rev-vdW-DF2//r²SCAN+rVV10 predicts that the reaction MoO2Br2 → MoO2Br* + Br* at a full inhibitor layer of (dimethylamino)trimethylsilane (bound by SiMe3(NMe2) → SiC5H14N* + ½ H2; 2.0 per nm²) on clean (110) facet of Mo (1.54 nm² periodic slab model) (remark: not checked against measurements; other bonds change too; the inhibitors move aside, over an unknown barrier) has a reaction energy from the separated reactants to the adsorbed products of -4.47 eV.
RPBE//rev-vdW-DF2 gives the surface reaction BHCl2_ads → BHCl_ads + Cl_ads on single-crystal Ru(0001) (remark: not checked against measurements) a reaction energy at infinite separation of the adsorbed species of -0.70 eV.